[Boltzmann equation in r2SCAN+rVV10] Cs4SnTe2Se (#8), temperature: 300: BTE-calculated mean phonon thermal conductivity κ_ph at room temperature using the r²SCAN functional = 0.23 W/(m·K), lattice thermal conductivity along the least conductive direction at room temperature (BTE, r2SCAN) = 0.20 W/(m·K), ratio of largest to smallest principal lattice thermal conductivity at room temperature from the phonon Boltzmann equation at the r²SCAN level = 1.45, average phonon linewidth-to-frequency ratio at room temperature from the Boltzmann transport equation with r2SCAN = 7.5 %, off-diagonal share of the lattice thermal conductivity at room temperature from r2SCAN Boltzmann transport = 32 %
[Boltzmann equation in r2SCAN+rVV10] HfTi2N3Cl3 (#13), temperature: 300: BTE-calculated mean phonon thermal conductivity κ_ph at room temperature using the r²SCAN functional = 6.61 W/(m·K), lattice thermal conductivity along the least conductive direction at room temperature (BTE, r2SCAN) = 1.12 W/(m·K), ratio of largest to smallest principal lattice thermal conductivity at room temperature from the phonon Boltzmann equation at the r²SCAN level = 9.53, average phonon linewidth-to-frequency ratio at room temperature from the Boltzmann transport equation with r2SCAN = 2.0 %, off-diagonal share of the lattice thermal conductivity at room temperature from r2SCAN Boltzmann transport = 4 %